[r2SCAN+rVV10] Ba₃Pd₂Sb₃ (Cmcm, no. 63): distance between the nearest palladium and antimony atoms = 2.69 Å, distance between the nearest barium and antimony atoms = 3.41 Å, distance between the nearest barium and palladium atoms = 3.47 Å
[r2SCAN shifted to the HSE06 gap] RbSn(SO₄)₂ (P-3, no. 147): theoretical absorption onset relative to the band gap = 3.07 eV, direct absorption onset at α = 10 μm⁻¹ = 4.44 eV, direct optical absorption coefficient α at λ = 589 nm = 0.00 per μm, ideal solar cell efficiency for a 0.5 μm thick absorber with direct absorption only = 0.0 %